Compound; Symmetry; System; Theory; Result
cubic Ca₃InN; Pm3̄m; -; r2SCAN; formation enthalpy -0.78 eV/atom
orthorhombic Cd₃Cs₂Te₄; Ibam; temperature: 300; HSE06; "largest principal value of the lattice thermal conductivity tensor at 300 K (HSE06, phonon BTE) 0.41 W m-1 K-1; mean phonon thermal conductivity κph at 300 K for isotopically pure material (Boltzmann transport, HSE06) 0.34 W m-1 K-1; HSE06-BTE ratio of four-phonon to total scattering for heat-conducting modes at T = 300 K 23.6 %; Λ50 at 300 K (phonon BTE, HSE06) 7.2 nm; a-axis lattice thermal conductivity at 300 K (BTE, HSE06) 0.41 W m-1 K-1; lattice thermal conductivity κb at 300 K from HSE06 BTE calculations 0.39 W m-1 K-1"